Calculated properties

## intermetallic AuCu<sub>5</sub>Sn<sub>2</sub> [#25]
SevenNet-l3i5 (machine-learned potential) results
remark: without LO-TO splitting
top zone-centre optical mode: 198 cm^-1

## intermetallic YAgCd [#12]
HSE06 results
remark: doubtful: it relaxed to a cell whose proportions differ from the given one's by over 8%
N(E) within ~0.2 eV of E<sub>F</sub>: 0.464 states/eV per atom
G<sub>H</sub>: 19.77 GPa
Hill Young's modulus E<sub>H</sub>: 53.82 GPa
isotropic Poisson ratio (VRH): 0.361
polycrystalline P-wave velocity: 3.528 km/s
transverse elastic wave velocity in the polycrystal: 1.646 km/s

## C<sub>2</sub>N<sub>2</sub>S<sub>3</sub> [#62], at 4 GPa
rVV10 results
calculated E<sub>g</sub> (direct): 2.111 eV

## lanthanum iron aluminum oxide (La<sub>3</sub>FeAl<sub>2</sub>O<sub>9</sub>) [#65], +0.8% uniaxial strain along [010]
r2SCAN results
highest spin magnetic moment among all atomic sites: 4.125 μ_B
elastic strain energy: 0.648 meV atom⁻¹
uniaxial stress σ (positive in tension): 2.543 GPa

## PtMo<sub>2</sub>Se<sub>4</sub>Te<sub>2</sub> [#156]
TM results
N(E) within ~0.2 eV of E<sub>F</sub>: 0.339 states/eV per atom

## Cs<sub>2</sub>ScAlC<sub>4</sub>O<sub>12</sub> [#2]
SevenNet-0 (machine-learned potential) results
volume: 14.8 A^3/atom

## intermetallic HfNi<sub>4</sub>Hg [#216]
r2SCAN results
N(E) within ~0.2 eV of E<sub>F</sub>: 0.669 states/eV per atom
G<sub>H</sub>: 82.90 GPa
Hill Young's modulus E<sub>H</sub>: 217.6 GPa
stiffness matrix element C11: 284.4 GPa
stiffness matrix element C12: 147.6 GPa
stiffness matrix element C44: 94.25 GPa

## lutetium molybdenum oxide (LuMoO<sub>4</sub>) [#141]
HISS results
net spin moment: 0.17 μB per atom

## SrB<sub>2</sub>S<sub>4</sub> [#148], +2% biaxial strain in the (0001) plane
HSE06 results
calculated E<sub>g</sub> (direct): 4.029 eV
hole effective mass m<sub>h</sub>* harmonically averaged over directions: 1.839 m_0
elastic strain energy: 5.161 meV atom⁻¹
mean in-plane normal stress in the tension-positive convention: 1.768 GPa

## PbH3BrClF [Pnma]
vdW-DF-cx results
electron effective mass m*: 1.83 m_0

## titanium palladium nickel germanide (Ti<sub>2</sub>Pd<sub>3</sub>NiGe<sub>3</sub>) [#38], +3% biaxial strain in the (001) plane
r2SCAN results
calculated energy band gap: 0.00 eV

## iron silicide (Fe<sub>7</sub>Si) [#139]
PET-OMat-S (machine-learned potential) results
stiffness matrix element C44: 125.0 GPa
isotropic Poisson ratio (VRH): 0.274
polycrystalline P-wave velocity: 5.863 km/s
transverse elastic wave velocity in the polycrystal: 3.271 km/s
Debye temperature from elastic wave velocities: 484.3 K

## Sn<sub>2</sub>Cd<sub>3</sub>S<sub>2</sub>Se<sub>3</sub> [#160]
r2SCAN results
calculated energy band gap: 0.00 eV

## SrLi2Se2 [C2/c]
DD-r2SCANH results
calculated E<sub>g</sub> (direct): 4.607 eV

## molybdenum gallium carbide (Mo<sub>2</sub>GaC) [#12]
MACE-MPA-0 (machine-learned potential) results
Debye temperature from elastic wave velocities: 369.7 K

## intermetallic Pt<sub>5</sub>Sn<sub>2</sub> [#123]
HSE06 results
volume: 17.4 A^3/atom